Ir2NiPt (I-4m2) / HSE06 / lowest q = 0 optical phonon frequency ν_opt (minus sign if imaginary) 139.0 1/cm
In2O4Sr (Pnma), +0.8% biaxial strain in the (001) plane / PBEsol / lowest q = 0 optical phonon frequency ν_opt (minus sign if imaginary) 66.87 1/cm / average electronic part of the relative permittivity 4.709 / n∞ (orientational average) 2.170
InIr2Sc3 (P4/mmm) / PBEsol / lowest q = 0 optical phonon frequency ν_opt (minus sign if imaginary) 72.48 1/cm / ab-plane electron-phonon resistivity at 300 K 21.97 micro-ohm cm / 300 K lattice-scattering resistivity along c 16.78 micro-ohm cm / electron-phonon coupling parameter 0.257
ZnSnSb2 (R3m) / PET-MAD-S 1.6 (machine-learned potential) / lowest q = 0 optical phonon frequency ν_opt (minus sign if imaginary) 37.48 1/cm